Task: estimate the vdW-DF2 result for Na3Sr3AsSb2 (P-62m) (at 3 GPa).
Answer: volume 29.5 Å³ per atom

Q: What does DFT (r2SCAN) give for CaZnSi (I41md)?
A: The volume is 21.1 Å³ per atom.